When a Si atom (in C3H9OSi; bonded to O and 2 C, and to O of the surface) of reacted SiMe3(OMe) (split into C3H9OSi (on Al and O) and CH3 (on Al)) on clean α-Al2O3(0001) surface (coverage 0.73 per nm²) is calculated with r2SCAN+rVV10 (remark: other products may be lower), the silicon–oxygen bond length is 1.76 angstrom, the shortest Si–C bond length is 1.85 angstrom, the longest Si-C bond distance is 1.86 angstrom, the Si–O(surf) bond length is 1.67 angstrom and the vertical distance above the highest heavy atom of the adsorbate-free surface is 2.0 angstrom.

We ran r2SCAN+rVV10 on a surface Ru atom (bonded to 9 Ru, and to Ta of the adsorbate; 0.1 Å below the adsorbate-free surface's top heavy atom) beside intact adsorbed TaCl5 on clean (0001) surface of ruthenium (coverage 0.99 per nm²) and found that its smallest bonded Ru–Ru distance is 2.52 angstrom, its d_max(Ru–Ru) is 2.75 angstrom and its bond length between surface Ru and adsorbate Ta is 2.49 angstrom.

When the electron-induced loss of a singly charged oxygen cation from gas-phase SeOCl leaving neutral SeCl and 2 free electrons is calculated with CCSD(T)//ωB97X-D3(BJ) (remark: not checked against measurements), the thermodynamic threshold energy at 0 K is 17.43 eV.

When the reaction C2H3O2* + H2 → AcOH + H* at a full inhibitor layer of acetic acid (bound by AcOH + OH* → C2H3O2* + H2O; 4.5 per nm²) on monoclinic ZrO2(-111), hydroxylated (4.5 bridging OH per nm²) (1.33 nm² cell) is calculated with r2SCAN+rVV10, the final-state (FS) bond length of the new H–Zr bond is 2.01 angstrom.